Computed values

compound, symmetry, method, remark, elastic modulus C11 [GPa], elastic modulus C12 [GPa], elastic modulus C13 [GPa], elastic modulus C33 [GPa], elastic modulus C44 [GPa], elastic modulus C66 [GPa]
inverse spinel Fe₂NiO₄, Imma, vdW-DF2, "in the model cell's axes, which needn't be the real crystal's", 242, 97.8, 116, 223, 67.7, 49.0
inverse spinel Fe₂MgO₄, Imma, r2SCAN+D3, "D3 may have made this false; in the model cell's axes, which needn't be the real crystal's", 305, 110, 137, 274, 98.5, 63.1